Simulation summary

| Compound | Symmetry | Case | measured | Functional | Vacuum work function [eV] |
|---|---|---|---|---|---|
| MgBa2Li6(001) surface | C2/m | - | - | r2SCAN+rVV10 | 3.09 |
| WZr2Si2(111) surface | P4/mbm | - | - | r2SCAN | 4.19 |
| InIrLu2(103) surface | P4/mmm | - | - | r2SCAN | 3.60 |
| IrTiZr(101) surface | Pnma | - | - | r2SCAN | 3.86 |
| YbLaSe3(011) surface | Cmcm | - | - | r2SCAN+rVV10 | 6.08 |
| GaY4N3(21-30) surface | P6_3/mmc | - | - | r2SCAN+rVV10 | 2.42 |
| Sn2IrCa(170) surface | Cmcm | - | - | r2SCAN | 3.46 |
| MgPd6Sn | P4/mmm | (201) surface | - | r2SCAN | 4.67 |
| Nb3B2 | P4/mbm | (210) surface | Nb3B2 (P4/mbm): work function = 3.3 eV (thermionic emission) | PBEsol | 4.45 |
| TcZr2(001) surface | Cmcm | - | - | r2SCAN | 4.08 |
| ScCo3C | Pm-3m | (111) surface | - | r2SCAN+rVV10 | 4.32 |
| BaPd2Zn2 | I4/mmm | (112) surface | - | r2SCAN | 3.23 |
| Cu7Sb(110) surface | P2_1/m | - | - | r2SCAN | 4.70 |
| Sc4HfN5 | Immm | (105) surface | - | PBEsol | 2.64 |
| AuRh(101) surface | P4/mmm | - | - | r2SCAN+rVV10 | 5.39 |
| HfRh3B | Pm-3m | (111) surface | - | PBEsol | 5.07 |
| Lu2FeAl3 | R-3m | (21-31) surface | - | r2SCAN | 3.57 |
| CuIr2La6(10-11) surface | P-31m | - | - | PBEsol | 2.79 |
| Sn2InAgBa(110) surface | I4mm | - | - | r2SCAN+rVV10 | 3.39 |
| Hf4AlN3(10-10) surface | P6_3/mmc | - | - | r2SCAN+rVV10 | 3.17 |
| Sc3Cu4Ge4 | Immm | (121) surface | - | r2SCAN | 4.33 |
| SnHg3Mg4(104) surface | P4/mmm | - | - | r2SCAN | 3.95 |
| Pd4CaSi2(201) surface | P4_2/mnm | - | - | r2SCAN | 4.04 |
| Hg3Bi4Sb2 | P-1 | (011) surface | - | r2SCAN+rVV10 | 4.22 |